DFT results

CsRbTe3 [Cmc21], (110) surface, 6.8 Å film / LDA / E_vac − E_CBM: 2.98 eV
Ga₂InSb₃ [Cmc2₁, no. 36], (110) slab, 8.6 Å thin film / r2SCAN / E_vac − E_CBM: 3.73 eV
MgPb4Se5 [C2/m], (100) surface, 6.1 Å film / HISS+SOC / E_vac − E_CBM: 3.80 eV
α-sodium vanadium trioxide, (110) slab, 13.8 Å thin film / r2SCAN+D3(BJ) / E_vac − E_CBM: 4.03 eV
Au₂S₄SnSr [I222, no. 23], (010) slab, 11.4 Å thin film / r2SCAN / E_vac − E_CBM: 3.94 eV
BiInS₂ [C2/m, no. 12], (010) slab, 7.4 Å thin film / r2SCAN+SOC / E_vac − E_CBM: 4.74 eV
Pd2SeS3 [Pc], sheet, 2 layers / HSE06 / E_vac − E_CBM: 4.42 eV
Ag₂TeO₃ (silver(I) tellurite) [P2₁/c, no. 14], (001) slab, 7.2 Å thin film / PBEsol / E_vac − E_CBM: 3.60 eV
CeH₂O₆P₂ [P3̄m1, no. 164], freestanding sheet, 2 layers thick / r2SCAN+D4 / E_vac − E_CBM: 5.31 eV
Cd₄MgSe₂Te₃ [R3m, no. 160], (112̄0) slab, 8.9 Å thin film / r2SCAN / E_vac − E_CBM: 3.90 eV
CdHg2Zn2Se5 [Imm2], (010) surface, 8.3 Å film / LDA / E_vac − E_CBM: 4.63 eV
PdSnSe4 [C2/m], sheet, 1 layer / SCAN+rVV10 / E_vac − E_CBM: 5.15 eV
BeBr₃Tl [C2/m, no. 12], (001) slab, 5.4 Å thin film / HISS+SOC / E_vac − E_CBM: 2.91 eV
In₆S₃Se₂Te [Cm, no. 8], freestanding sheet, 2 layers thick / LDA (remark: doubtful) / E_vac − E_CBM: 4.96 eV
Sr₃Al₂O₆ (tristrontium aluminate) [I4/mmm, no. 139], (101) slab, 3.7 Å thin film / r2SCAN+D4 / E_vac − E_CBM: 1.83 eV
Sb₂S₃ (diantimony trisulfide) [P2₁/c, no. 14], freestanding sheet, 1L / r2SCAN+D3(BJ) / E_vac − E_CBM: 3.50 eV
As₃BiS₆ [P2₁/m, no. 11], freestanding sheet, 2 layers thick / rVV10 / E_vac − E_CBM: 4.61 eV
Ag₂Ba₂Se₅Th [C2/m, no. 12], (100) slab, 12.7 Å thin film / vdW-DF2 / E_vac − E_CBM: 3.43 eV
tetragonal scheelite bismuth vanadium tetraoxide, (101) slab, 4.7 Å thin film / r2SCAN / E_vac − E_CBM: 3.41 eV
BiO₃Sc [P2₁/c, no. 14], (001) slab, 11.3 Å thin film / HSE06 / E_vac − E_CBM: 1.98 eV
MgF2, (110) film, about 10 Å thick, with Br for the outermost F / LDA / E_vac − E_CBM: 4.12 eV
W2S3Te, V substituting for W (next to 5 S and 1 Te) in a sheet, 1 in 12 / HISS (remark: doubtful) / E_vac − E_CBM: 5.57 eV
IrPSb [P2₁/c, no. 14], (010) slab, 6.2 Å thin film / HSE06 / E_vac − E_CBM: 4.41 eV
Se₂TeY₂ [Immm, no. 71], (010) slab, 8.4 Å thin film / r2SCAN / E_vac − E_CBM: 3.55 eV
Cs₂Se₄TlV [I4̄2m, no. 121], (100) slab, 4.2 Å thin film / r2SCAN+D3(BJ) / E_vac − E_CBM: 3.35 eV
alpha-dimagnesium tricarbide, (001) slab, 9.3 Å thin film / AM05 / E_vac − E_CBM: 2.22 eV
AgCl₃Mg [P3̄1m, no. 162], (101̄0) slab, 17.0 Å thin film / N12 / E_vac − E_CBM: 3.91 eV
Br₂SeSr₂ [R3̄m, no. 166], freestanding sheet, 3 layers thick / HSE06+D3 / E_vac − E_CBM: 2.92 eV
BaFeLaO₄ [I4mm, no. 107], (100) slab, 5.6 Å thin film / r2SCAN / E_vac − E_CBM: 2.94 eV
BrClO₂Sc₂ [Pmm2, no. 25], freestanding sheet, 1L / LDA (remark: doubtful) / E_vac − E_CBM: 4.43 eV
rock-salt strontium monosulfide, (001) slab, 12.0 Å thin film / PBEsol / E_vac − E_CBM: 2.19 eV
BaGeP₂ [I4̄2d, no. 122], (110) slab, 15.2 Å thin film / HISS / E_vac − E_CBM: 2.65 eV